Simulation summary

| compound | method | minimum Ga-F distance from the central atom to a ligand [Å] | upper end of the range of central Ga to ligand F distances [Å] | R(Ga-O), central atom-ligand [Å] | IAO atomic charge at the Ga centre [e] | Bader partial charge on the Ga centre [e] |
|---|---|---|---|---|---|---|
| gaseous GaF3(OH2) | PBE0-D3(BJ) | 1.729 | 1.744 | 2.042 | 1.52 | 2.10 |